Simulation summary

InP (F-43m) with Hg on 3.12% of the In sites (6.1×10²⁰ cm⁻³), periodic array of neutral dopants, at the undoped r2SCAN+rVV10 lattice, no spin-orbit coupling
functional: r²SCAN
remark: not checked against measurements
number of free holes per dopant atom: 1

2H-MoSe<sub>2</sub> (P63/mmc) with 6.25% of the Se atoms replaced by Sb (2.0×10²¹ cm⁻³), ordered uncharged dopants in a bulk layered crystal, r2SCAN+rVV10-optimized lattice of the undoped material, spin-orbit effects ignored
functional: HSE06 on r2SCAN+rVV10 geometries
remark: not checked against measurements
number of free holes per dopant atom: 1
computed undoped host band gap: 1.388 eV

γ-InSe:P (R3m) with 3.12% of Se replaced by P (5.3 × 10^20 cm^-3), bulk layered host, neutral dopants in periodic supercell geometry at the site neighboring 3 In (bottom half of the layer in z), lattice held at undoped r2SCAN+rVV10 values, site sym. 3m, w/o SOC
functional: r2SCAN on r2SCAN+rVV10 geometries
remark: not checked against measurements; another form is close in energy, and other methods may prefer it
number of free holes per dopant atom: 1

GaSb (F-43m) with 6.25% of the Sb atoms replaced by Si (1.1×10²¹ cm⁻³), without spin-orbit coupling, r2SCAN+rVV10 cell size and shape kept as before doping, periodically spaced neutral dopants
functional: LAK on r2SCAN geometries
remark: not checked against measurements
number of free holes per dopant atom: 1

AlAs (F-43m) with Be on 6.25% of the Al sites (1.4×10²¹ cm⁻³), periodic array of neutral dopants, at the undoped r2SCAN lattice, no spin-orbit coupling
functional: TASK on r2SCAN geometries
remark: not checked against measurements
number of free holes per dopant atom: 1

Zn-substituted GaSb (F-43m, 3.12% Zn occupancy on the Ga site, 5.5×10²⁰ cm⁻³), without spin-orbit coupling, r2SCAN+rVV10 cell size and shape kept as before doping, periodically spaced neutral dopants
functional: LAK on r2SCAN geometries
remark: not checked against measurements
number of free holes per dopant atom: 1

Mg-doped Ge (Fd-3m, 3.12 at.% substitutional Mg, 1.4×10²¹ cm⁻³), periodically repeated neutral dopants, lattice constants fixed at the undoped r2SCAN values, no SOC, L-point conduction band edge
functional: r²SCAN
remark: not checked against measurements
number of free holes per dopant atom: 2

Ge-substituted BAs (F-43m, 1.56% Ge occupancy on the As site, 5.7×10²⁰ cm⁻³), neutral dopants in a periodic supercell, undoped r2SCAN lattice parameters, without SOC
functional: LAK on r2SCAN geometries
remark: not checked against measurements
number of free holes per dopant atom: 1